compound, symmetry, method, result
zincblende aluminum nitride, -, r²SCAN shifted to the HSE06 gap, direct-transition absorption onset at α = 10 × 10⁴ cm⁻¹ 6.37 eV; α_direct at λ = 589 nm 0.00 per μm; photovoltaic efficiency limit of a 0.5 μm film from direct optical transitions 0.0 %
monoclinic AlNaH2, Pm, r²SCAN shifted to the HSE06 gap, direct-transition absorption onset at α = 10 × 10⁴ cm⁻¹ 1.98 eV; photovoltaic efficiency limit of a 0.5 μm film from direct optical transitions 15.6 %
cubic AgRbFr2F6, Fm-3m, r²SCAN shifted to the HSE06 gap, direct-transition absorption onset at α = 10 × 10⁴ cm⁻¹ 3.10 eV; α_direct at λ = 589 nm 0.00 per μm; photovoltaic efficiency limit of a 0.5 μm film from direct optical transitions 0.8 %
cubic CsCdCl3, Pm-3m, r²SCAN+rVV10 shifted to the HSE06 gap, direct-transition absorption onset at α = 10 × 10⁴ cm⁻¹ 5.90 eV; α_direct at λ = 589 nm 0.00 per μm; photovoltaic efficiency limit of a 0.5 μm film from direct optical transitions 0.1 %
cubic CdPb3F8, Pm-3m, r²SCAN shifted to the HSE06 gap, direct-transition absorption onset at α = 10 × 10⁴ cm⁻¹ 6.04 eV; α_direct at λ = 589 nm 0.00 per μm; photovoltaic efficiency limit of a 0.5 μm film from direct optical transitions 0.0 %
cubic VMnK2F6, Fm-3m, r²SCAN+U shifted to the HSE06 gap, direct-transition absorption onset at α = 10 × 10⁴ cm⁻¹ 4.55 eV; α_direct at λ = 589 nm 0.00 per μm; photovoltaic efficiency limit of a 0.5 μm film from direct optical transitions 0.0 %
cubic SnTiBa2O6, Fm-3m, r²SCAN shifted to the HSE06 gap, direct-transition absorption onset at α = 10 × 10⁴ cm⁻¹ 4.89 eV; α_direct at λ = 589 nm 0.00 per μm; photovoltaic efficiency limit of a 0.5 μm film from direct optical transitions 0.0 %
Cs2KGdBr6, Fm-3m, r²SCAN+rVV10 shifted to the HSE06 gap, direct-transition absorption onset at α = 10 × 10⁴ cm⁻¹ 6.61 eV; α_direct at λ = 589 nm 0.00 per μm; photovoltaic efficiency limit of a 0.5 μm film from direct optical transitions 0.0 %
Fr2NaMoCl6, Fm-3m, r²SCAN+U+rVV10 shifted to the HSE06 gap, direct-transition absorption onset at α = 10 × 10⁴ cm⁻¹ 5.08 eV; α_direct at λ = 589 nm 0.00 per μm; photovoltaic efficiency limit of a 0.5 μm film from direct optical transitions 0.0 %
cubic Mg2AgTlF6, Fm-3m, r²SCAN shifted to the HSE06 gap, direct-transition absorption onset at α = 10 × 10⁴ cm⁻¹ 5.14 eV; α_direct at λ = 589 nm 0.00 per μm; photovoltaic efficiency limit of a 0.5 μm film from direct optical transitions 0.0 %
cubic BiNaFr2I6, Fm-3m, r²SCAN+rVV10 shifted to the HSE06 gap, direct-transition absorption onset at α = 10 × 10⁴ cm⁻¹ 3.38 eV; α_direct at λ = 589 nm 0.00 per μm; photovoltaic efficiency limit of a 0.5 μm film from direct optical transitions 2.2 %
triclinic C18H32N8O6PtS4, P-1, r²SCAN+rVV10 shifted to the HSE06 gap, direct-transition absorption onset at α = 10 × 10⁴ cm⁻¹ 2.00 eV; photovoltaic efficiency limit of a 0.5 μm film from direct optical transitions 18.9 %
orthorhombic ordered ZrBr0.5Cl2.5, Amm2, r²SCAN+rVV10 shifted to the HSE06 gap, direct-transition absorption onset at α = 10 × 10⁴ cm⁻¹ 1.45 eV; photovoltaic efficiency limit of a 0.5 μm film from direct optical transitions 25.8 %
Cs2KGdCl6, Fm-3m, r²SCAN+rVV10 shifted to the HSE06 gap, direct-transition absorption onset at α = 10 × 10⁴ cm⁻¹ 7.64 eV; α_direct at λ = 589 nm 0.00 per μm; photovoltaic efficiency limit of a 0.5 μm film from direct optical transitions 0.0 %
B1 cesium chloride, -, r²SCAN+rVV10 shifted to the HSE06 gap, direct-transition absorption onset at α = 10 × 10⁴ cm⁻¹ 6.72 eV; α_direct at λ = 589 nm 0.00 per μm; photovoltaic efficiency limit of a 0.5 μm film from direct optical transitions 0.0 %
rhombohedral CoTl6Cl8, R-3m, r²SCAN+U+rVV10 shifted to the HSE06 gap, direct-transition absorption onset at α = 10 × 10⁴ cm⁻¹ 4.21 eV; α_direct at λ = 589 nm 0.00 per μm; photovoltaic efficiency limit of a 0.5 μm film from direct optical transitions 1.9 %
cubic AlLiCs2Br6, Fm-3m, r²SCAN+rVV10 shifted to the HSE06 gap, direct-transition absorption onset at α = 10 × 10⁴ cm⁻¹ 5.03 eV; α_direct at λ = 589 nm 0.00 per μm; photovoltaic efficiency limit of a 0.5 μm film from direct optical transitions 0.0 %
cubic ScAgCs2F6, Fm-3m, r²SCAN shifted to the HSE06 gap, direct-transition absorption onset at α = 10 × 10⁴ cm⁻¹ 7.69 eV; α_direct at λ = 589 nm 0.00 per μm; photovoltaic efficiency limit of a 0.5 μm film from direct optical transitions 0.0 %
monoclinic FrAt2, C2/m, r²SCAN+rVV10 shifted to the HSE06 gap, direct-transition absorption onset at α = 10 × 10⁴ cm⁻¹ 1.44 eV; photovoltaic efficiency limit of a 0.5 μm film from direct optical transitions 30.7 %
Ba2InPaO6, Fm-3m, r²SCAN shifted to the HSE06 gap, direct-transition absorption onset at α = 10 × 10⁴ cm⁻¹ 6.35 eV; α_direct at λ = 589 nm 0.00 per μm; photovoltaic efficiency limit of a 0.5 μm film from direct optical transitions 0.0 %
Cs3TbF6, Fm-3m, r²SCAN shifted to the HSE06 gap, direct-transition absorption onset at α = 10 × 10⁴ cm⁻¹ 9.13 eV; α_direct at λ = 589 nm 0.00 per μm; photovoltaic efficiency limit of a 0.5 μm film from direct optical transitions 0.0 %
cubic Ga5Bi3O12, Ia-3d, r²SCAN shifted to the HSE06 gap, direct-transition absorption onset at α = 10 × 10⁴ cm⁻¹ 4.72 eV; α_direct at λ = 589 nm 0.00 per μm; photovoltaic efficiency limit of a 0.5 μm film from direct optical transitions 0.0 %
lambda-manganese dioxide, -, r²SCAN+U shifted to the HSE06 gap, direct-transition absorption onset at α = 10 × 10⁴ cm⁻¹ 3.58 eV; α_direct at λ = 589 nm 0.00 per μm; photovoltaic efficiency limit of a 0.5 μm film from direct optical transitions 2.0 %
cubic silver tetracyanoborate, P-43m, r²SCAN shifted to the HSE06 gap, direct-transition absorption onset at α = 10 × 10⁴ cm⁻¹ 6.09 eV; α_direct at λ = 589 nm 0.00 per μm; photovoltaic efficiency limit of a 0.5 μm film from direct optical transitions 0.0 %